First-principles data

Compound  Symmetry  Method  Result
Ca₇Cu₈NiO₁₆  Amm2, no. 38  r²SCAN+U  magnetic moment 0.00 μB/atom
Ba₂CeNbN₄  P4/nmm, no. 129  DFT-r2SCAN  volumetric mass density 6.18 g/cc; decomposition energy (negative if stable) 94 meV per atom; crystal binding energy relative to isolated atoms 5.48 eV/atom; Fermi-level density of states 0.17 per eV per atom